DFT results

BLi6O8P3 in Pm was studied in r2SCAN with independent particles and HSE06's gap, at long wavelengths, where its Δn(ω→0) in the IPA equals 0.386 and its index of refraction n(λ → ∞) at the independent-particle level equals 1.92.
orthorhombic LuMnO3 was studied in r2SCAN+U with independent particles and r2SCAN+U's gap, at long wavelengths, where its Δn(ω→0) in the IPA equals 0.226 and its index of refraction n(λ → ∞) at the independent-particle level equals 2.49.
Within r2SCAN+rVV10 with independent particles and HSE06's gap, at long wavelengths, Rb2Te2 in P-62m is found to have a Δn(ω→0) in the IPA of 0.617 and an index of refraction n(λ → ∞) at the independent-particle level of 2.08.
F42Si13 in Pm was studied in r2SCAN with independent particles and HSE06's gap, at long wavelengths, where its Δn(ω→0) in the IPA equals 0.134 and its index of refraction n(λ → ∞) at the independent-particle level equals 1.34.
Within r2SCAN with independent particles and HSE06's gap, at long wavelengths, As4BrCl4Ga4Ge2H5 in P3m1 is found to have a Δn(ω→0) in the IPA of 0.422 and an index of refraction n(λ → ∞) at the independent-particle level of 2.38.
Within r2SCAN+U with independent particles and r2SCAN+U's gap, at long wavelengths, double perovskite Ca2FeO6Os in P21/c is found to have a Δn(ω→0) in the IPA of 0.043 and an index of refraction n(λ → ∞) at the independent-particle level of 2.59.
Ca3LiMg5P5S in P3m1 was studied in r2SCAN with independent particles and G0W0's gap, at long wavelengths, where its Δn(ω→0) in the IPA equals 0.024.
As3CuK3LiSi in P-6 was studied in r2SCAN with independent particles and HSE06's gap, at long wavelengths, where its Δn(ω→0) in the IPA equals 0.882 and its index of refraction n(λ → ∞) at the independent-particle level equals 2.74.
O3Zr in P21/m was studied in r2SCAN with independent particles and G0W0's gap, at long wavelengths, where its Δn(ω→0) in the IPA equals 0.172 and its index of refraction n(λ → ∞) at the independent-particle level equals 1.92.
Pt6Sb6Y2Zr3 in Cm was studied in r2SCAN with independent particles and HSE06's gap, at long wavelengths, where its Δn(ω→0) in the IPA equals 0.036 and its index of refraction n(λ → ∞) at the independent-particle level equals 3.91.
K2SeTe in Pnma was studied in r2SCAN with independent particles and HSE06's gap, at long wavelengths, where its Δn(ω→0) in the IPA equals 0.858 and its index of refraction n(λ → ∞) at the independent-particle level equals 2.41.
Within r2SCAN+U with independent particles and r2SCAN+U's gap, at long wavelengths, CaMoO3 in Pnma is found to have a Δn(ω→0) in the IPA of 0.115 and an index of refraction n(λ → ∞) at the independent-particle level of 2.47.
Li8Nb7O24Ta in R3 was studied in r2SCAN with independent particles and HSE06's gap, at long wavelengths, where its Δn(ω→0) in the IPA equals 0.089 and its index of refraction n(λ → ∞) at the independent-particle level equals 2.14.
CsAl3Te5 in P21/c was studied in an independent-particle absorption spectrum (r2SCAN+rVV10, shifted to HSE06's gap), where its Δn(ω→0) in the IPA equals 0.078, its spread in the absorption edge across light polarizations equals 0.06 eV, its index of refraction n(λ → ∞) at the independent-particle level equals 2.42, its independent-particle electronic dielectric constant equals 5.83 and its calculated absorption onset relative to the band gap equals 0.32 eV.
La2SnS5 in Pbam was studied in r2SCAN+rVV10 with independent particles and HSE06's gap, at long wavelengths, where its Δn(ω→0) in the IPA equals 0.155 and its index of refraction n(λ → ∞) at the independent-particle level equals 3.04.
LaZn2NbN4 in I-42m was studied in r2SCAN with independent particles and HSE06's gap, at long wavelengths, where its Δn(ω→0) in the IPA equals 0.101 and its index of refraction n(λ → ∞) at the independent-particle level equals 2.66.
Within r2SCAN+rVV10 with independent particles and HSE06's gap, at long wavelengths, BrMgTe in P2/m is found to have a Δn(ω→0) in the IPA of 0.332 and an index of refraction n(λ → ∞) at the independent-particle level of 2.31.
BrF3HSiY in P2/m was studied in r2SCAN with independent particles and HSE06's gap, at long wavelengths, where its Δn(ω→0) in the IPA equals 0.185 and its index of refraction n(λ → ∞) at the independent-particle level equals 1.70.
O5Ti4 in I4/m was studied in r2SCAN+U with independent particles and r2SCAN+U's gap, at long wavelengths, where its Δn(ω→0) in the IPA equals 1.512 and its index of refraction n(λ → ∞) at the independent-particle level equals 3.49.
In experiments on Fe3O4 (magnetite, Fd-3m), the refractive index is 2.43 (at 589 nm). Within r2SCAN+U with independent particles and r2SCAN+U's gap, at long wavelengths, Fe3O4 in P41 is found to have a Δn(ω→0) in the IPA of 0.037 and an index of refraction n(λ → ∞) at the independent-particle level of 2.49.
SrLaMoTcO6 in Pc was studied in r2SCAN+U with independent particles and r2SCAN+U's gap, at long wavelengths, where its Δn(ω→0) in the IPA equals 0.022 and its index of refraction n(λ → ∞) at the independent-particle level equals 2.51.
Within r2SCAN+rVV10 with independent particles and HSE06's gap, at long wavelengths, MgSiTe5 in I-4 is found to have a Δn(ω→0) in the IPA of 0.952 and an index of refraction n(λ → ∞) at the independent-particle level of 3.49.
As measured, GaSe (P-6m2) has a size of the birefringence of 0.34. As measured, GaSe (phase not stated) has a refractive index of 2.6 (mid-infrared). Within r2SCAN with independent particles and HSE06's gap, at long wavelengths, gamma-GaSe in R3m is found to have a Δn(ω→0) in the IPA of 0.025 and an index of refraction n(λ → ∞) at the independent-particle level of 2.71.
Ba2CuO6Ta in Fm-3m was studied in r2SCAN+U with independent particles and r2SCAN+U's gap, at long wavelengths, where its Δn(ω→0) in the IPA equals 0.008 and its index of refraction n(λ → ∞) at the independent-particle level equals 3.21.